Simulation summary

At the PBE+D3 level, a Sn-for-In substitution (Sn_In) in CuPt-ordered In0.5Ga0.5Sb (25% Sn doping) shows a N(E) within ~0.4 eV of E_F of 0.175 states/eV per atom. At the r2SCAN+D3(BJ)-ATM level, a Bi-for-Sn substitution (Bi_Sn) in NbSnTe4 (P2/m) (substituted fraction x = 1/4) shows a N(E) within ~0.4 eV of E_F of 0.436 states/eV per atom. At the PBEsol level, a neutral Ge-on-C antisite in Si2CGe (P3m1) (36-atom cell) shows a N(E) within ~0.4 eV of E_F of 0.229 states/eV per atom. According to revPBE, a Hf-for-Zr substitution (Hf_Zr) in cubic ZrC (substituted fraction x = 1/16) has a N(E) within ~0.4 eV of E_F of 0.155 states/eV per atom. According to rSCAN, ordered Ag3In0.5Ga0.5 (P4/mmm) has a N(E) within ~0.4 eV of E_F of 0.285 states/eV per atom. At the LDA level, a P-for-Se substitution (P_Se) (next to 3 W) in TaWS3Se (P3m1) (substituted fraction x = 1/6) shows a N(E) within ~0.4 eV of E_F of 0.447 states/eV per atom. According to r2SCAN, a Zn-for-Al substitution (Zn_Al) in ThRhAl (P-62m) (11.1% Zn doping) has a N(E) within ~0.4 eV of E_F of 0.632 states/eV per atom. According to AM05, a neutral Hf vacancy defect (Vac_Hf) (site 1 of 2) in Hf2ZrCN2 (Imm2) (30-atom simulation cell) has a N(E) within ~0.4 eV of E_F of 0.214 states/eV per atom. At the LDA level, LiTi2O4 (I41/amd) shows a N(E) within ~0.4 eV of E_F of 0.358 states/eV per atom. At the rev-vdW-DF2 level, Bi substituting for Ta in TaSnSe4 (P-3m1) (1 in 4) shows a N(E) within ~0.4 eV of E_F of 0.223 states/eV per atom. At the PW91 level, Te substituting for Sb in AgCuMn2Sb2 (P-4m2) (1 in 8) shows a N(E) within ~0.4 eV of E_F of 0.509 states/eV per atom, an electron spin polarization in an energy window around E_F of -1.81 %, a net spin magnetization integrated over the cell of 0.661 μB and a maximum local spin moment of 3.932 μB. According to PBE, a neutral B interstitial in Nb3C2I (P-3m1) (24-atom cell) has a N(E) within ~0.4 eV of E_F of 0.422 states/eV per atom.